Computed values

We ran r²SCAN+D3(BJ)-ATM on ZrHfGe (P4/nmm) and found that its average volume per atom is 19.5 Å^3/atom.